We ran vdW-DF on Li3WO3H3 (R3) (remark: without LO-TO splitting) and found that its highest-frequency Γ mode without LO–TO splitting is 1545 cm⁻¹.
When a sheet of Tl2O is calculated with WC, the lowest zone-center optical phonon frequency (negative if imaginary) is 42.47 cm⁻¹.
When Sc4Pt3Zn (P4/mmm, no. 123) (+1.6% biaxial strain in the (001) plane, other dimensions held) is calculated with SG4 (remark: doubtful), the strain energy is 7.705 meV atom⁻¹.
When a nanosheet of ScGeBiTe4 (+1.5% biaxial strain in its plane) is calculated with HSEsol, the calculated VBM–CBM gap is 1.2 eV.
When InYAl2N4 (P3m1, no. 156) (-1.5% biaxial strain in the (0001) plane) is calculated with DFT (PBEsol), the a-axis lattice constant is 3.320 Å, the length of lattice vector c is 11.06 Å, the crystal density is 4.936 g cm⁻³, the mean distance to the closest neighbouring atom is 1.979 Å, the shortest center-to-vertex distance in the Y coordination polyhedron is 2.129 Å and the d_max from Y to its first coordination shell is 2.269 Å.
When CdGeBr4 (C2/m, no. 12) is calculated with GW (G₀W₀@HSE06), the calculated VBM–CBM gap is 4.1 eV.
We ran r2SCAN meta-GGA on Mg4TeSeS10 (P-1, no. 2) and found that its d_max from Mg to its first coordination shell is 3.113 Å.
We ran PBEsol+DMFT on Mg2LaNi (Cmcm) and found that its largest persistent d-electron local moment in the paramagnet is 0.028 μB, its largest instantaneous d-shell magnetic moment is 0.926 μB and its QP mass enhancement is 1.076.
We ran r2SCAN+rVV10 on triclinic silver dimolybdate (-1% biaxial strain in the (100) plane) and found that its electron band mass is 2.54 mₑ.
When Zr5S4 (I4/m, no. 87) is calculated with LAK, the density of states N(E) averaged over approximately E_F ± 0.2 eV is 0.688 states/eV per atom.
We ran LDA (VWN) on tungsten digermanide (P6222, no. 180) and found that its density of states N(E) averaged over approximately E_F ± 0.2 eV is 0.325 states/eV per atom.
We ran WC on double perovskite barium manganese tungstate (remark: not the ground state) and found that its calculated VBM–CBM gap is 0.3 eV.